## rock-salt SrSe in Fm$\bar{3}$m, #225
GLLB-SC results
average electron effective mass: 0.42 m_0

## tetragonal LaSc$_4$Al$_2$N$_7$ in I4mm, #107
PET-MAD-S 1.6 (machine-learned potential) results
mean atomic volume: 11.7 Å3/atom

## trigonal Al$_2$PAs in P3m1, #156
PBE+D3(BJ) results
remark: without LO-TO splitting
highest Γ-point phonon frequency: 422 cm⁻¹

## rhombohedral Sc$_4$IrCuZn$_2$ in R$\bar{3}$m, #166, at the lattice parameters of Lu$_4$IrCuZn$_2$
DFT-r2SCAN results
computed energy band gap: 0.00 eV

## tetragonal Ba$_2$BiNbO$_6$ in P4/mmm, #123
PET-OMAD-S (machine-learned potential) results
mean atomic volume: 15.6 Å3/atom

## In$_5$GaTe$_2$Se$_4$, 2D sheet, under an in-plane biaxial strain of +1.5%
PET-OMat-S (machine-learned potential) results
total energy per atom referenced to zero strain: 3.071 meV per atom
mean normal membrane stress (tension positive): 0.857 N/m

## tetragonal SrPd$_2$As$_2$ in I4/mmm, #139
WC results
density of electronic states g(E) within roughly 0.2 eV on either side of the Fermi level: 0.406 states/eV per atom

## orthorhombic TiNbCo$_4$ in Pmma, #51, (010) plane strained biaxially by +2.4%
DFT-PBEsol results
out-of-plane strain ε$_⊥$ for the (010) orientation: -1.762 %

## GeBi$_2$STe$_3$, 2D sheet, +4.5% in-plane uniaxial strain perpendicular to the shortest lattice vector, other dimensions fixed
LAK results
remark: doubtful: the k-points may have missed a band edge, or a crossing of bands
E$_{vac}$ − E$_{VBM}$: 5.42 eV

## rhombohedral Ni$_3$Au$_3$Sn$_2$ in R$\bar{3}$m, #166, (10$\bar{1}$0) plane strained biaxially by +2%
MACE-MPA-0 (machine-learned potential) results
mean atomic volume: 17.1 Å3/atom

## orthorhombic ZrHf$_3$Si$_4$ in Cmc2$_1$, #36, Cmc21 ordering, 50% unlike pairs
DFT (LDA) results
remark: doubtful: it includes the strain energy of another functional's geometry
formation energy per atom: -0.93 eV/atom

## orthorhombic AlCoPtNi in Pmmm, #47
PET-OMat-S (machine-learned potential) results
bulk modulus B$_0$: 180 GPa

## W2SSeTe2 in P3m1, no. 156
DFT (LDA) results
harmonic average of the effective mass of holes over crystal directions: 0.967 m_0

## La2ScRuO6 in #225
revPBE results
density of electronic states g(E) within roughly 0.2 eV on either side of the Fermi level: 0.338 states/eV per atom
spin polarisation of the electronic states near the Fermi level: -79.90 %
largest atomic spin magnetic moment: 0.677 μB

## trigonal Al$_2$B$_2$N$_3$Sb in P3m1, #156
r²SCAN+D3(BJ) results
computed energy band gap: 0.00 eV

## Ga4AlN5 in R3m
PET-MAD-S 1.6 (machine-learned potential) results
bulk modulus B$_0$: 193 GPa